Formula	Space group	System	Functional	Remark	Result
GePdS2Se	C2/m, monoclinic	Te-for-S substitution (2-fold site), sublattice concentration 1/12	DFT (r2SCAN)	doubtful: it includes the strain energy of another functional's geometry	substitution energy E_sub 0.66 eV
F8LiNaY2	Cmcm, orthorhombic	neutral native Li interstitial, periodic cell with 24 atoms	DFT (r2SCAN)	-	maximum atom-resolved spin moment 0.090 μ_B